Calculated properties

We ran r²SCAN+rVV10 on TiCl4 on clean Ag(111) (adsorbed without dissociation, 0.87/nm²) and found that its shortest Cl_ads–Ag_surf bond distance is 2.74 angstrom and its maximum adsorption-induced Ti–Cl bond length change is 0.096 angstrom.